formula & space group & system & method & E_vac − E_CBM [eV] \\
\hline
rhombohedral AlRuLa2O6 & R-3, No. 148 & (11-20) surface plane, 11.1 Å thick & HSE & 3.4 \\